Simulation summary

[r2SCAN ΔSCF] rutile GeO2 [P4_2/mnm], Ge vacancy defect paired with an O vacancy defect, charge -2, atom: Ge with 5 O at 1.73 to 1.94 Å, 2.1 Å from the defect (remark: such values missed their lab check): ΔBE(Ge 2p) vs. defect-free bulk = -0.43 eV, Ge 2p BE shift due to initial-state effects, relative to the perfect lattice = -0.36 eV, screening contribution to the Ge 2p binding-energy shift with respect to the pristine crystal = -0.07 eV